[DFT-r2SCAN] monoclinic SnO(SO4) (C2/c, #15), (010) surface plane, terminated by 2 O, with S, 2 O, O and 2 Sn beneath, from the bulk band edges: IP = 11.1 eV
[r²SCAN+rVV10 with HSE06 band edges] rhombohedral K4ZnAs2 (R-3m, #166), Ba on the K site, site 6c at 0 0 0.21, in the growth that favours it most: formation energy at the VBM for charge state +1 = -0.73 eV, formation energy at the VBM for charge state 0 = 0.64 eV
[DFT-r2SCAN] rhombohedral LaY2Ni9 (R-3m, #166), (01-12) surface plane, terminated by 3 Ni, with Y beneath: vacuum work function = 3.7 eV
[r²SCAN with HSE06 band edges] tetragonal BaMgAsF (P4/nmm, #129), Li on the Mg site, in the growth that favours it most: formation energy at the VBM for charge state 0 = 1.03 eV, formation energy at the VBM for charge state -1 = 1.12 eV
[DFT-r2SCAN] shandite Ni3Pb2S2, (0001) surface plane, terminated by half a plane of Pb, with S beneath: vacuum work function = 4.4 eV
[r²SCAN+rVV10] rhombohedral BiSb3Te6 (R3m, #160), (0001) surface plane, Te-terminated, with Sb, Te and Bi beneath, from the bulk band edges: IP = 4.7 eV
[r²SCAN with HSE06 band edges] rhombohedral AgBiS2 (R-3m, #166), Dy on the Bi site, in the growth that favours it most: formation energy at the VBM for charge state 0 = 0.22 eV
[r²SCAN with HSE06 band edges] Ba3Al4O9 (P-1), interstitial O, in the growth that favours it most (remark: further charges may be stable): defect formation energy at mid-gap = 1.51 eV
[r²SCAN+rVV10 with HSE06 band edges] BiInTeS2 (P21/m), Mg on In's site: ε(+/0) − E_v = 0.12 eV, donor ionization energy (+/0) = 1.49 eV, acceptor ionization energy (0/-) = 0.23 eV, E_c − ε(0/-) = 1.38 eV
[DFT-r2SCAN] hexagonal YMgIn (P-62m, #189), (10-10) surface plane, In-terminated, with Y beneath and, on the other side, Mg-terminated, with YMgIn beneath: surface energy γ̄ (mean of top and bottom surfaces) = 1.20 J m⁻², mean direction-averaged surface stress (tensile positive) = 0.7 N/m
[r²SCAN with HSE06 band edges] tetragonal CaAu2O4 (I4_1/a, #88), Li on the Ca site (remark: further charges may be stable): number of unpaired spins in charge state 0 = 1, number of unpaired spins in charge state -1 = 0.00
[DFT-r2SCAN] monoclinic YOF (P2_1/c, #14), (111) surface plane, F-terminated, with O beneath, from the bulk band edges: electron affinity χ = 1.0 eV